DFT results

Formula	Space group	System	Method	V/N [Å^3/atom]
Cu$_{2}$Na	Fd$\bar{3}$m	-	r²SCAN	15.2
CdMgSe$_{2}$Te$_{2}$Zn$_{2}$	Pm	-	r²SCAN	28.2
BaK$_{2}$O$_{4}$Pt	I$\bar{4}$m2	-	r²SCAN	17.3
YC$_{3}$O$_{6}$H$_{3}$	R3m	-	PBEsol	9.3
Pd$_{5}$Sn	C2/m	biaxial ε$_{∥}$ = -1.5%, (010) plane	PBEsol	15.1
Nb3Co	Pm-3n	-	r²SCAN	16.2
Al$_{2}$InMg$_{3}$Y$_{6}$	Immm	-	HSEsol	24.7
CdMgS$_{2}$	R3m	-	PBEsol	23.6
AlIn$_{6}$Zr	P4/mmm	-	LDA	21.7
PtZnC4N4	P42/mcm	-	r²SCAN	19.3
Li$_{2}$NbSe$_{6}$Ta	R3	-	HSE06	22.1
N$_{3}$NbTa$_{2}$	Cm	-	r²SCAN	10.8
InLa$_{3}$Mg$_{2}$	P4/mmm	-	PBEsol	29.8
AgAu$_{2}$Zn	P4/mmm	at a pressure of 9 GPa	HSE06	15.7
CuO2F6	P-1	at 1 GPa	BEEF-vdW	12.8
CsRbSn2O3	R-3m	at 4.5 GPa	r2SCAN-L	21.9